crystal & system & method & remark & result \\
\hline
amorphous HfO$_2$ with 6.7 OH/nm² & reaction C2H5S2* → C2H4S + S* + H* at a full inhibitor layer of 1,2-ethanedithiol (bound by ethanedithiol + OH* → C2H5S2* + H2O; 3.3 per nm²), 1.19 nm² of surface per supercell & transition-state theory on optB88-vdW//r2SCAN+rVV10 & r2SCAN+rVV10 missed its lab check on layers' densities and losses; one patch of a glass that a learned potential made; the loss may only thin the layer; with estimated vibrations & log10 of the net rate per site in s⁻¹ at 150 °C, ignoring competing reactions -12.1; log10 of the net rate per site in s⁻¹ at 250 °C, ignoring competing reactions -7.2; log10 of the net rate per site in s⁻¹ at 350 °C, ignoring competing reactions -3.8; log10 of the net rate per site in s⁻¹ at 450 °C, ignoring competing reactions -1.4 \\
bare TiN(100) & reaction GaCl3 → GaCl2* + Cl* at a full inhibitor layer of butanethiol (bound by BuSH → C4H9S* + ½ H2; 5.6 per nm²), 1.78 nm² cell & optB88-vdW//r2SCAN+rVV10 & not checked against measurements; from a constrained structure, not a true saddle; the inhibitors move aside, over an unknown barrier; the reference layer relaxed to a lower form; the top may be a constrained point on the way into the layer & transition-state energy referenced to the reactants at infinite separation 1.01 eV; change in transition-state energy on inhibition, inhibited minus uninhibited, most favourable site on each surface 4.07 eV \\
amorphous SiO$_2$ with 4.1 OH/nm² & reaction [C8H18O3P]* + Ru(tmm)(CO)3 → [C8H18O3P]Ru(tmm)(CO)2* + CO (Ru(tmm)(CO)3 = tricarbonyl(trimethylenemethane)ruthenium) at a full inhibitor layer of octylphosphonic acid (bound by OctPO3H2 + OH* → PC8H18O3* + H2O; 4.1 per nm²), less one molecule per cell,, 1.45 nm² of surface per supercell & r2SCAN+rVV10 & not checked against measurements; one patch of a glass that a learned potential made; the reference layer relaxed to a lower form; the slab has a lower form & reaction energy to the adsorbed products, relative to the separated reactants 1.63 eV \\
clean tungsten (110) surface & reaction [C4H9O3P]H* + MoF6 → [C4H9O3P]MoF5* + HF at a full inhibitor layer of butylphosphonic acid (bound by BuPO3H2 → PC4H10O3* + ½ H2; 5.4 per nm²), less one molecule per cell,, 1.48 nm² of surface per supercell & rev-vdW-DF2//r2SCAN+rVV10 & not checked against measurements; a higher saddle may lie on the way; an unconfirmed saddle; the reference layer relaxed to a lower form & transition-state energy referenced to the reactants at infinite separation -1.81 eV; energy barrier with respect to the adsorbed state 0.94 eV \\